r²SCAN run on Na2ZnPd2O6 in C2/m finished: principal EFG component Vzz at the Na site = -0.87 ×10²¹ V/m², sodium electric field gradient (EFG) asymmetry parameter = 0.07, magnitude of the Na quadrupole coupling constant = 2.18 MHz, highest Na NQR frequency = 1.09 MHz, principal EFG component Vzz at the Zn site = 4.12 ×10²¹ V/m², zinc electric field gradient (EFG) asymmetry parameter = 0.78
r²SCAN run on monoclinic GaIr₂Mg₈ in C2/m, No. 12 finished: minimum Mg–Ir interatomic distance = 2.65 Å, minimum Mg–Ga interatomic distance = 2.82 Å
r2SCAN+rVV10 run on rhombohedral Rb₄Sc₃Te₈U in R3̄m, No. 166 finished: energy above the hull (EAH) = 13 meV/atom, E_coh = 4.03 eV per atom, D_calc = 5.14 g/cm^3, ΔEf with SOC = -1.390 eV per atom
r²SCAN run on monoclinic GaIn₃La₃ in C2/m, No. 12 finished: minimum In–Ga interatomic distance = 2.79 Å, shortest In–In distance = 2.94 Å, minimum La–Ga interatomic distance = 3.34 Å, minimum La–In interatomic distance = 3.34 Å